DFT results

Calculations on an O atom (neighbours Zn at 1.88 Å (which has 4 O), In at 2.02 Å (5 O), In at 2.08 Å (6 O); 3.49 Å from the defect) at an O vacancy (charge +2; the missing O was bonded to 4 In; nearest metals In at 2.3 Å, In at 2.7 Å, In at 2.7 Å, In at 2.9 Å and In at 3.5 Å) in amorphous In-Zn oxide (In:Zn = 5:1) with r2SCAN with a full core hole (remark: such values missed their lab check; a learned potential made the glass; includes a lasting rearrangement of the glass) yield an O K-edge XAS onset shift vs. the same atom in the defect-free structure of -0.11 eV and an E_centroid(with defect) − E_centroid(without defect) for the same atom's O K-edge absorption of 0.06 eV.
Calculations on the product complex of the gas-phase abstraction Al(CH3CH(CH3)O)(CH3)2 + CF3 → Al(CH3CH(CH2)O)(CH3)2 + CHF3 (in the doublet electronic state) with ωB97X-D3(BJ) yield a S_rel (298 K, 1 bar, separated reactants as zero) of -157.6 J/(mol K), a length of the extra aluminum-fluorine bond connecting the two reaction partners of 2.35 angstrom, a Mayer bond order for the additional inter-reactant Al-F bond of 0.13, a Hirshfeld charge of the first reactant fragment of -0.05 e and a net spin population on the first reactant fragment of 0.99.
Calculations on the reaction NH3 → NH2* + H* (dissociative adsorption) on monolayer h-BN (1.35 nm² cell) with transition-state theory on RPBE//r2SCAN+rVV10 (remark: r2SCAN+rVV10 missed its lab check on barriers) yield a decadic logarithm of the rate of passage over the barrier (s⁻¹ per empty site) starting from gas at 1 Torr and 100 °C of -24.7, a decadic logarithm of the rate of passage over the barrier (s⁻¹ per empty site) starting from gas at 1 Torr and 200 °C of -19.1, a decadic logarithm of the rate of passage over the barrier (s⁻¹ per empty site) starting from gas at 1 Torr and 300 °C of -15.5 and a decadic logarithm of the rate of passage over the barrier (s⁻¹ per empty site) starting from gas at 1 Torr and 400 °C of -12.9.
Calculations on an O vacancy with added 2 H near the interface of Al2O3 on Ge(001) (0.4 Å into the amorphous Al2O3 from interface 1, the upper (001) face of Ge against Al2O3) with r2SCAN (remark: one site in one model; one charge is only metastable; the passivant doesn't stay bonded at the defect; the same calculation in HSE06 missed its lab check) yield a defect level (0/-1) above E_V of germanium of 1.83 eV and a defect level (0/-2) above E_V of germanium of 1.20 eV.